First-principles data

Task: estimate the HSE06 hybrid DFT result for MnAl2 [Fddd].
Answer: density of states within about 0.4 eV of the Fermi level 0.440 states/eV per atom, spin polarisation near the Fermi level -40.42 % and largest spin moment on one atom 3.444 μB